According to DFT (PBE), tetragonal lanthanum lutetium aluminum oxide (LaLuAl2O6) (P4/mmm) has an average electron effective mass of 0.53 mₑ. According to DFT (PBEsol), LaY5Al2O12 (Cm) (+2.25% shear strain between [001] and [010]) has an average electron effective mass of 0.50 mₑ.